First-principles data

Compound & Space group & Functional & Enthalpy of formation [eV atom⁻¹] \\
\hline
tetragonal AuCaSrBa$_2$ & P4/mmm & r2SCAN & -0.33 \\
monoclinic Ba$_6$Si$_2$I$_3$Br & C2/m & r2SCAN+rVV10 & -1.36 \\
monoclinic ZrSc$_2$YAs$_4$ & P2/m & r2SCAN & -1.57 \\
tetragonal CuPt$_4$NiFe$_2$ & P4mm & r2SCAN & -0.25 \\